Calculated properties

compound & case & theory & remark & binding energy (positive if bound) relative to interstitial F 4.8 Å into the 4H-SiC (Fermi level at the VBM of 4H-SiC) [eV] \\
\hline
C dangling bond with three Si neighbors and an added F atom near the 4H-SiC(0001)/Al$_{2}$O$_{3}$ interface & 1.0 Å into the 4H-SiC from its (000-1) carbon-face interface with Al$_{2}$O$_{3}$ (interface 2) & DFT-HSE06 & one site in one model; the site was built around H, so may be tight; a lower structure may be missing; not checked against measurements & 4.12 \\